Task: estimate the DD-PBE0 on HSE06 geometries result for O$_\text{i}$ in 4H-SiC (4H polytype, charge -1, spin 1/2, about Cs symmetry, nucleus: C with 4 Si at 1.89 to 1.90 Å, 3.52 Å from the atom with the most spin, mean of 2 alike) (remark: this charge is never the stable one; probably depends on the cell's size).
Answer: isotropic ¹³C hyperfine coupling a 42.0 MHz, axial ¹³C hyperfine coupling b (A∥ = a + 2b) 0.12 MHz and net spin on the atom (in its Voronoi cell) 0.008 electrons

Q: What does DD-PBE0 on HSE06 geometries give for H$_\text{i}$ in C (space group Fd-3m) (charge 0, spin 1/2, about D3d symmetry, nucleus: C with 4 C at 1.54 to 1.56 Å, 2.53 Å from the atom with the most spin, mean of 12 alike)?
A: The isotropic ¹³C hyperfine coupling a is 5.80 MHz, the axial ¹³C hyperfine coupling b (A∥ = a + 2b) is 0.80 MHz and the net spin on the atom (in its Voronoi cell) is 0.005 electrons.

Q: What does r²SCAN on HSE06 geometries give for C on Si's site next to P on Si's site in beta-Si3N4 (space group P63/m) (charge 0, spin 1/2, about C1 symmetry, nucleus: C with 3 N at 1.44 to 1.46 Å, part of the defect and with the most spin) (remark: in a test radical the isotropic part was over 25% off the all-electron value)?
A: The isotropic ¹³C hyperfine coupling a is 229 MHz and the axial ¹³C hyperfine coupling b (A∥ = a + 2b) is 82.8 MHz.

Task: estimate the hybrid DFT (HSE06) result for a N$_\text{O}$-C$_\text{Al}$ pair in α-Al$_2$O$_3$ (space group R-3c) (charge +1, spin 1/2, about C1 symmetry, nucleus: C with 2 O at 1.31 Å and 1 N at 1.33 Å, part of the defect, 1.33 Å from the atom with the most spin) (remark: this charge is never the stable one).
Answer: isotropic ¹³C hyperfine coupling a -26.1 MHz, axial ¹³C hyperfine coupling b (A∥ = a + 2b) 2.16 MHz, net spin on the atom (in its Voronoi cell) 0.010 electrons, net s spin on the atom (in its PAW sphere) -0.004 electrons and net p spin on the atom (in its PAW sphere) -0.005 electrons